Computed values

MACE-MPA-0 (machine-learned potential) run on NaBaPbNbO6 in F-43m finished: arithmetic mean of the Voigt and Reuss shear moduli = 61.72 GPa, E_VRH = 159.7 GPa, C11 = 243.4 GPa, C12 = 71.63 GPa, C44 = 49.35 GPa, Poisson's ratio (Hill) = 0.293
SevenNet-0 (machine-learned potential) run on CoAgSn6 in #148 finished: arithmetic mean of the Voigt and Reuss shear moduli = 7.80 GPa, E_VRH = 22.44 GPa, C11 = 77.64 GPa, C12 = 58.96 GPa, C13 = 52.33 GPa, C33 = 69.09 GPa
PET-OMat-S (machine-learned potential) run on W2RuNi in #123 finished: arithmetic mean of the Voigt and Reuss shear moduli = 119.8 GPa, E_VRH = 313.8 GPa, C11 = 353.9 GPa, C12 = 265.8 GPa, C13 = 203.4 GPa, C33 = 418.1 GPa
GGA-PBEsol run on SrTeSe2 in P4mm finished: arithmetic mean of the Voigt and Reuss shear moduli = 17.58 GPa, E_VRH = 46.42 GPa, C11 = 121.6 GPa, C12 = 41.85 GPa, C13 = 6.10 GPa, C33 = 66.48 GPa
MACE-MPA-0 (machine-learned potential) run on ordered Sn0.5Si6.5Pb in #111, fixed SnGe2Si13 cell finished: arithmetic mean of the Voigt and Reuss shear moduli = 26.19 GPa, E_VRH = 72.68 GPa, C11 = 131.9 GPa, C12 = 92.86 GPa, C13 = 96.72 GPa, C33 = 132.9 GPa
PET-MAD-S 1.6 (machine-learned potential) run on BaSrIn2Sb2 in P-3m1 finished: arithmetic mean of the Voigt and Reuss shear moduli = 16.65 GPa, E_VRH = 43.44 GPa, C11 = 66.23 GPa, C12 = 23.85 GPa, C13 = 28.33 GPa, C33 = 44.14 GPa
SevenNet-l3i5 (machine-learned potential) run on Nb2CoAl3 in #166 finished: arithmetic mean of the Voigt and Reuss shear moduli = 78.86 GPa, E_VRH = 203.5 GPa, C11 = 249.7 GPa, C12 = 109.2 GPa, C13 = 106.0 GPa, C33 = 323.8 GPa
PET-MAD-S 1.6 (machine-learned potential) run on CsHgAlF6 in #149 finished: arithmetic mean of the Voigt and Reuss shear moduli = 10.38 GPa, E_VRH = 28.28 GPa, C11 = 63.91 GPa, C12 = 48.23 GPa, C13 = 20.01 GPa, C33 = 35.37 GPa
PET-OMAD-S (machine-learned potential) run on YPt7 in #225 finished: arithmetic mean of the Voigt and Reuss shear moduli = 69.51 GPa, E_VRH = 187.9 GPa, C11 = 273.6 GPa, C12 = 180.1 GPa, C44 = 90.68 GPa, Poisson's ratio (Hill) = 0.352
r²SCAN run on ST12 C finished: arithmetic mean of the Voigt and Reuss shear moduli = 509.1 GPa, E_VRH = 1082 GPa, C11 = 1201 GPa, C12 = 50.67 GPa, C13 = 76.43 GPa; vs experiment: C (diamond, Fd-3m): shear modulus 535 GPa (isotropic average), Young's modulus 1180 GPa (polycrystal, CVD)
SevenNet-l3i5 (machine-learned potential) run on Hf2Mn3Fe in #166 finished: arithmetic mean of the Voigt and Reuss shear moduli = 32.23 GPa, E_VRH = 90.39 GPa, C11 = 188.1 GPa, C12 = 113.3 GPa, C13 = 143.5 GPa, C33 = 242.2 GPa
MACE-MPA-0 (machine-learned potential) run on Ta8Cr in #139 finished: arithmetic mean of the Voigt and Reuss shear moduli = 53.45 GPa, E_VRH = 147.8 GPa, C11 = 289.1 GPa, C12 = 167.8 GPa, C13 = 172.2 GPa, C33 = 284.6 GPa
r²SCAN run on Rb2K2MgP2 in R-3m, on the lattice of Rb2K2CdP2 finished: arithmetic mean of the Voigt and Reuss shear moduli = 7.40 GPa, E_VRH = 19.32 GPa, C11 = 29.08 GPa, C12 = 12.83 GPa, C13 = 6.81 GPa
PET-OMat-S (machine-learned potential) run on FeIrNiAl in #47 finished: arithmetic mean of the Voigt and Reuss shear moduli = 76.85 GPa, E_VRH = 202.9 GPa, Poisson's ratio (Hill) = 0.320, polycrystalline longitudinal elastic wave velocity v_l = 5.175 km s⁻¹, polycrystalline transverse sound velocity = 2.662 km s⁻¹, Debye temperature (elastic) = 379.7 K
MACE-MPA-0 (machine-learned potential) run on Fe2Co3Al in #164 finished: arithmetic mean of the Voigt and Reuss shear moduli = 105.2 GPa, E_VRH = 271.0 GPa, C11 = 384.4 GPa, C12 = 146.7 GPa, C13 = 114.8 GPa, C33 = 400.5 GPa
MACE-MPA-0 (machine-learned potential) run on Mg3Y3PtAgAl in P-6 finished: arithmetic mean of the Voigt and Reuss shear moduli = 25.37 GPa, E_VRH = 66.64 GPa, C11 = 94.79 GPa, C12 = 30.07 GPa, C13 = 55.22 GPa, C33 = 65.87 GPa
MACE-MPA-0 (machine-learned potential) run on MgMnCoPt in #111 finished: arithmetic mean of the Voigt and Reuss shear moduli = 48.57 GPa, E_VRH = 131.0 GPa, highest Γ-point phonon frequency of the simulation cell = 355.1 1/cm, ΔE vs. F-43m order = 16.87 meV/atom, Poisson's ratio (Hill) = 0.349
PET-OMat-S (machine-learned potential) run on Pb6CdTe7 in I4/mmm finished: arithmetic mean of the Voigt and Reuss shear moduli = 17.48 GPa, E_VRH = 45.43 GPa, C11 = 59.52 GPa, C12 = 37.63 GPa, C13 = 14.26 GPa, C33 = 87.94 GPa
SevenNet-l3i5 (machine-learned potential) run on Ti6CoCu in #139 finished: arithmetic mean of the Voigt and Reuss shear moduli = 24.87 GPa, E_VRH = 69.66 GPa, C11 = 180.1 GPa, C12 = 104.6 GPa, C13 = 109.2 GPa, C33 = 109.6 GPa
PET-OMat-S (machine-learned potential) run on TaNb5N6 in #38 finished: arithmetic mean of the Voigt and Reuss shear moduli = 214.3 GPa, E_VRH = 526.0 GPa, Poisson's ratio (Hill) = 0.227, polycrystalline longitudinal elastic wave velocity v_l = 8.164 km s⁻¹, polycrystalline transverse sound velocity = 4.851 km s⁻¹, Debye temperature (elastic) = 717.3 K
EAM (force field) run on FePd3Ni12 in #123 finished: arithmetic mean of the Voigt and Reuss shear moduli = 64.11 GPa, E_VRH = 169.4 GPa, C11 = 207.5 GPa, C12 = 133.4 GPa, C13 = 135.4 GPa, C33 = 197.9 GPa
GGA-PBEsol run on ordered Ba0.25Ca0.75MgSbH in #107 finished: arithmetic mean of the Voigt and Reuss shear moduli = 26.67 GPa, E_VRH = 65.50 GPa, C11 = 76.18 GPa, C12 = 28.89 GPa, C13 = 25.32 GPa, C33 = 55.13 GPa
rigid-ion Morse (force field) run on ZnTiGeO5 in #15 finished: arithmetic mean of the Voigt and Reuss shear moduli = 71.09 GPa, E_VRH = 183.6 GPa, Poisson's ratio (Hill) = 0.291, polycrystalline longitudinal elastic wave velocity v_l = 7.212 km s⁻¹, polycrystalline transverse sound velocity = 3.915 km s⁻¹, Debye temperature (elastic) = 569.7 K
PET-OMat-S (machine-learned potential) run on Cu2ZnGeS4 in #39 finished: arithmetic mean of the Voigt and Reuss shear moduli = 34.07 GPa, E_VRH = 88.55 GPa, highest Γ-point phonon frequency of the simulation cell = 365.9 1/cm, ΔE vs. I-4 order = 7.057 meV/atom, Poisson's ratio (Hill) = 0.299, polycrystalline longitudinal elastic wave velocity v_l = 5.272 km s⁻¹
MACE-MPA-0 (machine-learned potential) run on Zr2WAg in #123 finished: arithmetic mean of the Voigt and Reuss shear moduli = 34.91 GPa, E_VRH = 94.94 GPa, C11 = 189.8 GPa, C12 = 106.8 GPa, C13 = 92.41 GPa, C33 = 111.0 GPa
PET-MAD-S 1.6 (machine-learned potential) run on InGaWO6 in #163 finished: arithmetic mean of the Voigt and Reuss shear moduli = 72.94 GPa, E_VRH = 192.4 GPa, C11 = 329.0 GPa, C12 = 157.9 GPa, C13 = 118.0 GPa, C33 = 207.3 GPa
MACE-MPA-0 (machine-learned potential) run on BaCdO2 in P4/mmm finished: arithmetic mean of the Voigt and Reuss shear moduli = 34.66 GPa, E_VRH = 90.28 GPa, C11 = 120.1 GPa, C12 = 52.43 GPa, C13 = 51.87 GPa, C33 = 133.4 GPa
r²SCAN run on Cs2Eu2AsSb in P4mm finished: arithmetic mean of the Voigt and Reuss shear moduli = 8.00 GPa, E_VRH = 20.81 GPa, C11 = 32.80 GPa, C12 = 6.22 GPa, C13 = 12.50 GPa, C33 = 28.44 GPa
rev-vdW-DF2 run on RhTeBr in #156 finished: arithmetic mean of the Voigt and Reuss shear moduli = 16.10 GPa, E_VRH = 41.53 GPa, C11 = 94.14 GPa, C12 = 33.80 GPa, C13 = 19.22 GPa
GGA-PBEsol run on LaInHgTe3 in #63 finished: arithmetic mean of the Voigt and Reuss shear moduli = 7.91 GPa, E_VRH = 21.44 GPa, Poisson's ratio (Hill) = 0.356, polycrystalline longitudinal elastic wave velocity v_l = 2.213 km s⁻¹, polycrystalline transverse sound velocity = 1.048 km s⁻¹
r²SCAN run on LaBi2O4I in #123 finished: arithmetic mean of the Voigt and Reuss shear moduli = 35.43 GPa, E_VRH = 90.09 GPa, C11 = 152.8 GPa, C12 = 70.46 GPa, C13 = 31.14 GPa
Stillinger-Weber (force field) run on Cd4Hg3S6Se in #160 finished: arithmetic mean of the Voigt and Reuss shear moduli = 31.84 GPa, E_VRH = 81.67 GPa, C11 = 108.8 GPa, C12 = 41.12 GPa, C13 = 37.91 GPa, C33 = 112.0 GPa